Computed values

Task: estimate the transition-state theory on rev-vdW-DF2//r²SCAN+rVV10 result for the reaction N-H* + MoO2Cl2 → N-MoO2Cl* + HCl on aminated (001) surface of monoclinic HfO2 with bridging NH2 and OH densities of 3.8 and 3.8 nm⁻², respectively (1.06 nm² cell, gas at 10 Pa) (remark: this method missed its lab check on sticking probabilities; a higher saddle may lie on the way; the slab has a lower form).
Answer: log₁₀ of the net reaction rate per surface site (s⁻¹) at 150 °C, side reactions ignored 1.1, log₁₀ of the net reaction rate per surface site (s⁻¹) at 250 °C, side reactions ignored 2.8, log₁₀ of the net reaction rate per surface site (s⁻¹) at 350 °C, side reactions ignored 2.3 and log₁₀ of the net reaction rate per surface site (s⁻¹) at 450 °C, side reactions ignored 1.9